r²SCAN+rVV10 predicts that a dilute Mg solute in 1T-HfTe2 (P-3m1) (remark: it replaces Hf; with a chemical potential of -2.89 eV for the replaced atom) has a heat of solution from its element of -1.34 eV. DFT (r2SCAN) gives the (001) face of niobium nickel germanide (NbNiGe) (Pnma) (Ni termination above Ge) a surface energy of 2.37 J/m2. hybrid DFT (HSE06) predicts that the (102) face of NdBi2O4Cl (P4/mmm) (O termination above O and Bi, from the bulk band edges) (remark: 4f levels left out) has an electron affinity of 4.17 eV. r²SCAN with HSE06 band edges predicts that I on the Te site in marcasite-type ruthenium ditelluride (at the allowed chemical potentials that minimize its formation energy) has a formation energy with Fermi level in mid gap of 1.77 eV. hybrid DFT (HSE06) predicts that H in an interstitial position in Sr3B6O11F2 (P21) has a transition level above valence band (+1/-1) of 3.86 eV and a transition level below conduction band (+1/-1) of 3.38 eV. r²SCAN+rVV10 predicts that a self-trapped hole in RbNaS (P4/nmm) has a trapping energy of 0.19 eV, a level above valence band of 0.64 eV and a distortion energy of 0.45 eV. DFT (r2SCAN) gives the (110) face of lanthanum nickel phosphide (La6Ni6P17) (I-43m) (2 P termination above 2 Ni) a work function of 4.09 eV. DFT (r2SCAN) predicts that the (20-1) face of Ba2RuO2Se2 (C2/m) (Ba termination above O, from the bulk band edges) has an ionization energy of 3.09 eV. DFT (r2SCAN) predicts that a dilute Si solute in V2IrB2 (Pnnm) (remark: it replaces Ir) has a heat of solution at saturation of 1.28 eV and a change of volume of -2.8 Å³ per solute atom. hybrid DFT (HSE06) predicts that the (311) surface of YPtSb (F-43m) (ending in half a plane of Y over Sb, from the bulk band edges) has an ionization energy of 3.11 eV. hybrid DFT (HSE06) gives interstitial O in K3(SeO4)F (I4/mcm) a transition level above valence band (+1/0) of 1.51 eV, a transition level below conduction band (+1/0) of 4.70 eV, a transition level above valence band (0/-1) of 4.00 eV, a transition level below conduction band (0/-1) of 2.21 eV, a transition level above valence band (-1/-2) of 4.94 eV and a transition level below conduction band (-1/-2) of 1.27 eV. r²SCAN with HSE06 band edges predicts that Ti on the Nb site in barium niobium oxide (Ba4Nb2O9) (P63/m) has a zero phonon line (electron capture at charge 0) of 3.67 eV, a relaxation energy (electron capture at charge 0) of 1.32 eV, a mean phonon energy (electron capture at charge 0) of 49 meV, a lower bound on the Huang Rhys factor (electron capture at charge 0) of 27.0, a classical barrier to nonradiative capture (electron capture at charge 0) of 1.04 eV and an emission peak if radiative (electron capture at charge 0) of 2.35 eV. PBE0 predicts that Ga on Sn's site next to interstitial H in rutile SnO2 (P42/mnm) has a binding energy (positive if they attract) (Ga_Sn(0) + H_i(+1) → Ga_Sn–H_i(+1)) of 0.38 eV and a binding energy (positive if they attract) (Ga_Sn(-1) + H_i(+1) → Ga_Sn–H_i(0)) of 0.80 eV. DFT (r2SCAN) gives the (101) surface of LaMnSbO (P4/nmm) (ending in Sb over MnO, from the bulk band edges) an ionization energy of 4.58 eV. DFT (r2SCAN) gives yttrium copper oxide (Y3CuO6) (P-1) a formation energy of -3.07 eV/atom. r²SCAN with HSE06 band edges predicts that B on the Ge site in Ca2Mg2GeSi (P4mm) has a transition level above valence band (0/-1) of 0.01 eV and a transition level below conduction band (0/-1) of 0.48 eV. DFT (r2SCAN) gives the (10-11) face of strontium silver sulfide (SrAg2S2) (P-3m1) (Ag termination above S) an outer atoms move out from slab middle (Ag) of -0.70 Å. r²SCAN+rVV10 with HSE06 band edges gives Li on Mg's site in MgCdTe2 (Pmc21) (in the growth that favours it most) a formation energy with Fermi level at valence band top (charge +1) of 1.06 eV, a formation energy with Fermi level at valence band top (charge 0) of 1.14 eV and a formation energy with Fermi level at valence band top (charge -1) of 1.39 eV. DFT (r2SCAN) gives the (110) face of yttrium rhodium carbide (YRh3C) (Pm-3m) (half a layer of Rh termination above YRhC) a surface energy of 2.01 J/m2. DFT (r2SCAN) predicts that the (010) face of YCoAl2 intermetallic (Cmcm) (Y termination above 2 Al) has a surface energy of 1.27 J/m2. r²SCAN+U predicts that the (110) face of cesium potassium molybdenum fluoride (Cs2KMoF6) (Fm-3m) (2 F termination above Cs2KMoF2) has a filled surface states above valence top of 0.64 eV, an empty surface states below conduction bottom of 0.45 eV and a tensile surface stress averaged over directions of 0.0 N/m. hybrid DFT (HSE06) gives Si on the Al site in alpha-aluminium oxide (R-3c) a net spin moment (charge +1) of 0 μB and a net spin moment (charge -1) of 0 μB. DFT (r2SCAN) gives the (001) surface of SrGe(PO4)2 (C2/m) (ending in half a plane of Sr over O, from the bulk band edges) an electron affinity of -0.80 eV. DFT (r2SCAN) predicts that the (11-20) face of AlSiCN (P3m1) (AlSiCN termination above AlSiCN) has a calculated gap at face of 2.47 eV.